Computed values

With RPBE//rev-vdW-DF2, we obtain for the reaction SiH4* + Cl* → SiH3* + HCl* on Si-terminated Mo5Si3(110) (remark: only an estimate, as no saddle converged) an activation barrier from the separately adsorbed reactants of 2.08 eV.
With PBEsol, we obtain for the band of the bend of CH bonded to two C and Ta (mixed with the C-C stretch of CH bonded to two C and Ta; bend of CH bonded to two C and two Ta; the higher in wavenumber of 2 such; one mode per cell) at the reacting site after the step RuCp2 → Ru(C5H5)* + C5H5* on adsorbate-free Ta(110) (1.2 nm² per periodic cell) (remark: not checked against measurements; the product may have lower forms) an infrared intensity (per cell, field normal to the surface) of 0.0 km/mol.
Calculations on the reaction Si-O + NH3 → Si-NH2 + H-O of one molecule with one Si-O bond in amorphous Zn2SiO4 (at one 1.65 Å bond picked for a low product, with the attacked Si bonded to 4 O, and the leaving O to 1 Si and 2 Zn at angles of 119° and 123° to the bond) with r2SCAN on r2SCAN+rVV10 geometries (remark: barely checked against measurements; a learned potential made the glass; other bonds change too; probably about 0.2 eV too low, to judge by coupled cluster on molecules; the search is unsure in glasses with a metal) yield a transition-state energy (relative to the free gas and the empty glass) of 1.94 eV.
Calculations on interstitial H near the interface of SiO2 on relaxed Si0.25Ge0.75(001) (5.7 Å into the amorphous SiO2 from interface 2, bonded to 1 O at charge +1, bonded to 1 Si at charge -1, Fermi level at the VBM of Si0.25Ge0.75, against H2 molecules) with r2SCAN (remark: one site in one model; its depth differs with its charge; not checked against measurements) yield a formation energy (charge -1) of 1.60 eV.
With HSE06, we obtain for La on Hf's site in monoclinic HfO2 (P21/c) (charge +2, spin 3/2, about C1 symmetry, nucleus: Hf with 7 O at 2.05 to 2.18 Å, 7.86 Å from the atom with the most spin) (remark: a lower, rearranged state exists; the isotropic part lacks core polarization) a principal ¹⁷⁷Hf hyperfine value (smallest in size) of -8.04 MHz, a principal ¹⁷⁷Hf hyperfine value (middle in size) of -8.71 MHz and a principal ¹⁷⁷Hf hyperfine value (largest in size) of -8.87 MHz.
Calculations on Hf(cyclo[CCHCHCHCH])(N(CH3)2)3 adsorbed on Hf/N-terminated HfN(100) with rev-vdW-DF2 (remark: an adsorbate's ring lies on the surface, and has nearly left its metal) yield a shortest bond from adsorbate Hf to surface N of 2.46 Å, a shortest bond from adsorbate Hf to surface Hf of 3.08 Å, a shortest bond from adsorbate N to surface Hf of 2.32 Å, a shortest bond from adsorbate C to surface Hf of 2.41 Å, a longest Hf-N bond length within the adsorbate of 2.25 Å and a longest C-N bond length within the adsorbate of 1.48 Å.
With r2SCAN+rVV10, we obtain for a parallel bilayer of H-WTe2 on ZrS2 with its upper layer shifted 5/12 of the cell's long diagonal from AbC CaC stacking (sites lettered from the bottom, anions in capitals, strained to a common lattice, AbC AbA is at 1/3) (remark: not checked against measurements; rough, as the gap is nearly or fully closed) an energy relative to AbC AbA stacking of 10.81 meV per unit cell, an interlayer spacing between the facing atomic planes of 3.304 Å and an electrostatic potential step (vacuum above minus below) of 458.4 mV.
With RPBE on r2SCAN geometries, we obtain for the recoil ejection of Cu from the surface of (111) surface of copper, initially bare, with 6.1 hydrogen atoms added per square nanometer (outward normal recoil of Cu (9 Cu-Cu, 2 Cu-H surface bonds, depth 0.94 Å below the top atom), cell area 0.66 nm², 0 K) (remark: the same calculation in r2SCAN missed its lab check on differences between elements' cohesive energies) a frozen-atom removal energy (to take neutral Cu far away with every atom frozen) of 3.85 eV.
Calculations on cation–anion codoped Pca2₁ HfO2 (Al on 6.25% of cation sites, H on 3.12% of anion sites) (zero stress, single Hf30Al2O62H2 SQS, lowest-energy unconstrained switching path found, 32 f.u. reversed) with PBEsol (remark: not checked against measurements) yield a switching barrier of 58.8 meV per formula unit.
Calculations on wurtzite ZnO with Cd on 8.33% of the cation sites ((0001) film at 0% biaxial strain, one quasi-random Zn44Cd4O48 cell, lowest unconstrained path found for polarization reversal in 48 formula units) with LDA (remark: not checked against measurements) yield a switching barrier of 64.7 meV per formula unit.
Calculations on a Si atom (in C2H6NSi; bonded to N, and to 3 Mo of the surface) of reacted SiH3(NMe2) (split into C2H6NSi (on Mo) and 3 × H (on Mo)) on bare Mo(110) (coverage 0.89 per nm²) with RPBE ΔSCF on r2SCAN+rVV10 geometries (remark: its lab check passed, but had no case like this; other products may be lower) yield a core-level Si 2p3/2 binding energy (from the Fermi level, calibrated to one measured line) of 99.16 eV.
With r2SCAN, we obtain for the As_N-Be_Ga complex in wurtzite gallium mononitride (P63mc, No. 186) (lowest formation energy configuration for each q) (remark: not checked against measurements) a relaxation volume (charge +1, Fermi level at the valence band top) of 8.5 Å³, a relaxation volume (charge +1, Fermi level at the conduction band bottom) of 14.2 Å³, a slope of the formation energy with tensile biaxial strain in the (001) plane (charge +1, Fermi level at the valence band top) of -106 meV/%, a slope of the formation energy with tensile strain under uniaxial stress along [100] (charge +1, Fermi level at the valence band top, minimum over orientations) of -118 meV/% and a slope of the formation energy with tensile strain under uniaxial stress along [100] (charge +1, Fermi level at the valence band top, maximum over orientations) of 80 meV/%.
With ωB97M-V//ωB97X-D3(BJ), we obtain for the gas-phase dissociative electron attachment e⁻ + Ti(tBu)(OMe)3 → Ti(OMe)3⁻ + tBu (remark: not checked against measurements) a thermochemical threshold energy at 0 K of 1.91 eV.
Calculations on a Si_i center in Al7BN8 (Cm, No. 8) (ordered alloy) with HSE06 (remark: a lower state may be missing; a charge may not be stable; the host's gap may be too narrow; not converged with the cell's size; this method missed its lab check) yield a transition level above valence band (+1/0) of 3.61 eV, a transition level below conduction band (+1/0) of 1.44 eV, a transition level above valence band (0/-1) of 3.70 eV and a transition level below conduction band (0/-1) of 1.35 eV.
With transition-state theory on r2SCAN+rVV10, we obtain for a lone Cu adatom at a step of Pt(100) whose edge runs along a close-packed row (remark: this method missed its lab check on barriers; the program warned about an electronic state) a rate per path of hopping on the terrace (25 °C) of 0.052 s⁻¹, a rate per path of hopping on the terrace (100 °C) of 32 s⁻¹, a rate per path of hopping on the terrace (250 °C) of 48000 s⁻¹ and a rate per path of hopping on the terrace (400 °C) of 2.8e+06 s⁻¹.
With r2SCAN, we obtain for diffusion of the interstitial B along the (112)[1-10] symmetric tilt grain boundary in C11b MoSi2 (remark: not checked against measurements) a segregation energy from the same defect in bulk MoSi2 (negative if bound) of -1.33 eV.
Calculations on Si-site Sn at the 90° C-core Shockley partial in carborundum (F-43m, No. 216) (Burgers vector 1/6⟨112⟩, line along ⟨110⟩, glide plane (111), core structure: glide set, with the double-period reconstruction, one defect per 12.3 Å of line) with r2SCAN (remark: this method missed its lab check in Si) yield a binding energy to the dislocation (positive if they attract, charge 0) of 1.02 eV.
Calculations on an O atom (bonded to 4 Zn at 1.97 to 2.07 Å) in amorphous indium gallium zinc oxide with an atomic ratio of In:Ga:Zn = 1:3:6 (quenched, defect-free, sample ID 7) with r2SCAN with semicore states (remark: such values missed their lab check; a learned potential made the glass) yield a quadrupole coupling C_Q of ¹⁷O of 1.97 MHz.
Calculations on the Hf_Si-Zr_Si complex in low quartz (silicon(IV) oxide) (lowest formation energy configuration for each q) with r2SCAN (remark: the pair may not be bound; not checked against measurements) yield a lowest principal value of the elastic dipole (positive if it expands the crystal) (charge 0) of 5.7 eV, a middle principal value of the elastic dipole (positive if it expands the crystal) (charge 0) of 6.3 eV and a highest principal value of the elastic dipole (positive if it expands the crystal) (charge 0) of 16.2 eV.
With LDA on rescaled PBEsol geometries, we obtain for the close-packed step with a triangular microfacet (type B) between (111) terraces of cobalt metal (Fm-3m, No. 225) (no reconstruction, monolayer-high, from the (331) vicinal surface with 5.0 Å wide terraces) (remark: such dipoles came out smaller than the few measured ones) a step dipole moment per period (positive if it lowers the work function) of 0.183 D.
Calculations on parallel-stacked bilayer MoSi2N4 (AbBcBbA BcCaCcB) (compressive normal stress of 8 GPa across the layers, letters run bottom to top, capital letters denote anions) with HSE06-D3(BJ) on r2SCAN+rVV10 geometries (remark: not checked against measurements) yield an electrostatic potential step (vacuum above minus below) of 329.8 mV.
Calculations on an ordered monolayer of the sulfonic acid C18H38O3S (R-SO3H → RSO3* + H*, R = octadecyl, H* on a surface anion) on bare tetragonal SrTiO3(001), TiO2-ended with r2SCAN+rVV10 on rev-vdW-DF2 geometries (remark: not checked against measurements; a small difference, which magnifies errors) yield a reaction energy per added molecule (on going from 2.20 to 3.30 per nm², negative if favourable) of -5.0 eV and a reaction energy per added molecule (on going from 3.30 to 4.95 per nm², negative if favourable) of -2.5 eV.
Calculations on the aqueous cleavage of the Si-O bond of Si(OH)3-OAl(OH)3⁻ (a cluster model of a silicate of Al) by HF (3 further explicit waters, etchant at 1 mol/L, an alternative to the lowest path found, associative path) with r2SCAN-D4/SMD//B3LYP-D4 (remark: this method missed its lab check; the metal has fewer neighbors than in many solids, so may react far more easily than its film; the metal may hold too few waters; forms with a further bridge, which can be much lower, were left out) yield a Gibbs energy barrier at 25 °C (largest rise from the reactants or any minimum reached first) of 60.9 kJ/mol.
With HSE06//r2SCAN+rVV10, we obtain for the removal of one surface atom as WO2F2(g) on initially bare m-WO3(001) at an oxygen replacement density of 5.5 nm⁻², with 2 F taking the place of each O (1.08 nm² slab cell) (remark: not checked against measurements; a rebuilt layer, which a real surface needn't reach; an upper bound) a removal energy (at the easiest site found, with any ligands taken from the surface) of 1.05 eV.